r²SCAN+D3(BJ)-ATM predicts that the point defect Si_C in GaNbTiC in P6̄m2 (x_Si = 25%) has a density of electronic states g(E) within roughly 0.4 eV on either side of the Fermi level of 0.428 states/eV per atom.

DFT (LDA) gives a (010)-oriented W₃Ti surface in Immm (4.4 Å thick film) a work function φ of 4.79 eV.

DFT-PBEsol predicts that the (110) surface of WMnFeAl in F-43m (8.2 Å film) has a net magnetic moment μ of 0.44 μB/atom.

DFT-PBEsol gives the point defect Ga_In (site 1 of 4) in a sheet of ordered InSe₀.₇₅S₀.₂₅ (x_Ga = 25%) an ionization energy of 6.03 eV.

HISS predicts that a (110)-oriented BiAu₄Pd₅ surface in P4/mmm (7.1 Å thick film) (remark: doubtful: the cells may differ in a second way, such as a distortion that only some of them made, so their differences needn't come from the stated change) has a work function φ of 5.01 eV.

DFT-PBEsol gives a neutral Pb vacancy (site 3 of 3) in Pb5SnS6 in C2/m (36-atom cell) a calculated E_gap (HOMO-LUMO) of 0.000 eV.

PET-OMAD-S (machine-learned potential) predicts that a (100)-oriented Ag₂PtY surface in I4/mmm (8.0 Å thick film) has a surface energy per unit area of 1.51 J m-2.

DFT-r2SCAN predicts that the (001) surface of Mg2GaAl2 in P2/m (20.7 Å film) (remark: doubtful) has a density of electronic states g(E) within roughly 0.2 eV on either side of the Fermi level of 0.383 states/eV per atom.

DFT (LDA) predicts that a neutral Sn-on-Te antisite (3-fold site) in SnSTe in R3m (24-atom cell, from the pure elements) (remark: doubtful: it includes the strain energy of another functional's geometry) has a formation energy of -0.11 eV.

PBEsol+SOC gives a (110)-oriented PtCoSi surface in F4̄3m (3.9 Å thick film) a net magnetic moment μ of 0.40 μB/atom.

DFT-PBEsol predicts that a (100)-oriented Cs₂GeI₄ surface in I4/mmm (14.5 Å thick film) has a surface energy per unit area of 0.15 J m-2.

DFT-r2SCAN predicts that Ba2Ir3O8 in C2/m has a volume per atom of 15.1 Å3/atom.